compound  space group  case  theory  remark  result
SrCuO2  Cmcm  -  LDA+U  -  density of states within about 0.2 eV of the Fermi level 0.176 states/eV per atom
Mo$_{2}$S$_{3}$Se  No. 160  Mo-site Ga ($\mathrm{Ga_{Mo}}$) (next to 6 S), 1 in 8  PBE+D3(BJ)  -  substitution energy 4.5 eV
CsLiBr2  P4/nmm  neutral Br vacancy (6-fold site), 32-atom cell, from the pure elements  PET-OMat-S (machine-learned potential)  -  defect formation energy 3.7 eV
MoWTa(11$\bar{2}$0) surface  No. 156  9.1 Å film  DFT-PBE  -  work function 4.6 eV
WNb$_{2}$TaO$_{8}$  No. 35  -  DFT-PBE  doubtful: it includes the strain energy of another functional's geometry  energy of formation -2.4 eV per atom
TaVC2  P4/mmm  (110) surface, 6.5 Å film  DFT (r2SCAN)  doubtful: it includes the strain energy of another functional's geometry  surface energy 1.5 J/m²
NaAgO  F-43m  (110) surface, 6.0 Å film  RPBE  -  ionization potential 3.7 eV
Ru$_{2}$PAs  No. 31  -  SevenNet-0 (machine-learned potential)  -  shear modulus (Hill average) 36.71 GPa; Young's modulus (Hill average) 101.6 GPa